{"compound": "tetragonal Nb5Si3", "space_group": "I4/mcm, no. 140", "method": "r2SCAN", "mean on-site interatomic force constant (IFC) for Nb [N/m]": 224, "mean on-site interatomic force constant (IFC) for Si [N/m]": 220}
{"compound": "monoclinic Hf(AsO4)F", "space_group": "C2/m, no. 12", "method": "r2SCAN", "mean on-site interatomic force constant (IFC) for Hf [N/m]": 369, "mean on-site interatomic force constant (IFC) for As [N/m]": 819, "mean on-site interatomic force constant (IFC) for O [N/m]": 299, "mean on-site interatomic force constant (IFC) for F [N/m]": 138}
{"compound": "monoclinic PdP2", "space_group": "C2/c, no. 15", "method": "r2SCAN", "mean on-site interatomic force constant (IFC) for Pd [N/m]": 198, "mean on-site interatomic force constant (IFC) for P [N/m]": 235}
{"compound": "trigonal Zr6N", "space_group": "P-31m, no. 162", "method": "r2SCAN", "mean on-site interatomic force constant (IFC) for Zr [N/m]": 137, "mean on-site interatomic force constant (IFC) for N [N/m]": 176}
{"compound": "Y2SiO5", "space_group": "Pnma", "method": "r2SCAN", "mean on-site interatomic force constant (IFC) for Y [N/m]": 245, "mean on-site interatomic force constant (IFC) for Si [N/m]": 539, "mean on-site interatomic force constant (IFC) for O [N/m]": 245}
{"compound": "monoclinic NaEr(SO4)2", "space_group": "P21/m, no. 11", "method": "r2SCAN", "mean on-site interatomic force constant (IFC) for Na [N/m]": 45, "mean on-site interatomic force constant (IFC) for Er [N/m]": 240, "mean on-site interatomic force constant (IFC) for S [N/m]": 1267, "mean on-site interatomic force constant (IFC) for O [N/m]": 374}
{"compound": "monoclinic ordered BaI1.5Br0.5", "space_group": "C2/m, no. 12", "method": "r²SCAN+rVV10", "mean on-site interatomic force constant (IFC) for Ba [N/m]": 59, "mean on-site interatomic force constant (IFC) for I [N/m]": 36, "mean on-site interatomic force constant (IFC) for Br [N/m]": 43}
{"compound": "trigonal Pt2Ga3", "space_group": "P-3m1, no. 164", "method": "r2SCAN", "mean on-site interatomic force constant (IFC) for Pt [N/m]": 125, "mean on-site interatomic force constant (IFC) for Ga [N/m]": 112}